## gaseous TaF4(OiPr), name: tetrafluoro(isopropoxo)tantalum
binary-encounter-Bethe (BEB) theory on G0W0 levels//ωB97X-D3(BJ) results
remark: not checked against measurements
total electron-impact ionization cross section at 200 eV: 15.6 Å²
total electron-impact ionization cross section at 500 eV: 9.85 Å²
total electron-impact ionization cross section at 1000 eV: 6.16 Å²